Calculated properties

With r2SCAN+U+rVV10, we obtain for SnMnMg2O6 (Ibca) a net moment of 0.00 μB per atom.

With r2SCAN+rVV10, we obtain for NiBSb2 (P-4m2) a volume of 18.1 Å³ per atom.

Calculations on a (001)-oriented Mo2TiSi surface (P42/mmc) with r²SCAN yield a surface energy of 2.63 J/m².

Calculations on VLaP2 (Cmm2) with r2SCAN+rVV10 yield an energy of formation of -1.31 eV per atom.